Computed values

With LAK, we obtain for a Ga-for-Bi substitution (Ga_Bi) in rhombohedral BiAlO3 (1 in 8) (remark: doubtful: it includes the strain energy of another functional's geometry) a ΔE_sub of 0.04 eV.

Calculations on Ga substituting for B in Sc2FeIr5B2 (space group P4/mbm) (1 in 8) with DFT-PBEsol yield a ΔE_sub of 1.76 eV.

With DFT-r2SCAN, we obtain for a Cu-for-Ni substitution (Cu_Ni) (site 2 of 3) in monoclinic MgHf2Ni9 (space group No. 12) (1 in 27) (remark: doubtful: it includes the strain energy of another functional's geometry) a ΔE_sub of -0.04 eV.

With r2SCAN+rVV10, we obtain for an Y-for-W substitution (Y_W) in monoclinic wolframite-type copper(II) tungstate (1 in 4) (remark: not the ground state; doubtful: it includes the strain energy of another functional's geometry) a ΔE_sub of 1.13 eV.

With r2SCAN+SOC, we obtain for a Sb-for-Te substitution (Sb_Te) (site 2 of 3) in monoclinic ordered ZnS0.5Te0.5 (space group No. 8) (1 in 9) (remark: doubtful: it includes the strain energy of another functional's geometry) a ΔE_sub of 1.36 eV.

Calculations on a Mo-for-Ta substitution (Mo_Ta) in trigonal TaWGe (space group No. 157) (1 in 9) with MACE-MPA-0 (machine-learned potential) yield a ΔE_sub of 0.95 eV.

Calculations on a Cs-for-Rb substitution (Cs_Rb) (6-fold site) in cubic Rb3RhH6 (space group No. 225) (1 in 12) with DFT-r2SCAN yield a ΔE_sub of 0.21 eV.

With AM05, we obtain for a Hg-for-Zn substitution (Hg_Zn) in monoclinic ZnMoO4 (zinc molybdate) (space group No. 13) (1 in 4) (remark: doubtful: it includes the strain energy of another functional's geometry) a ΔE_sub of 2.79 eV.

With DFT-r2SCAN, we obtain for a Cd-for-In substitution (Cd_In) (site 1 of 2) in orthorhombic ordered In0.5Ga0.5As (space group No. 25) (1 in 6) a ΔE_sub of 0.93 eV.

Calculations on a Hf-for-Zr substitution (Hf_Zr) in rhombohedral ScZrP2 (space group No. 166) (1 in 7) with PET-OMat-S (machine-learned potential) yield a ΔE_sub of 0.17 eV.

Calculations on a Ti-for-Ca substitution (Ti_Ca) (11-fold site) in monoclinic Ca2AuGe2 (space group No. 12) (1 in 12) with BEEF-vdW (remark: doubtful: it includes the strain energy of another functional's geometry) yield a ΔE_sub of 1.85 eV.

Calculations on a Cu-for-Cd substitution (Cu_Cd) in tetragonal CdIn2O4 (cadmium indate) (space group No. 141) (1 in 4) with DFT-HSE06 (remark: doubtful: it includes the strain energy of another functional's geometry) yield a ΔE_sub of 1.95 eV.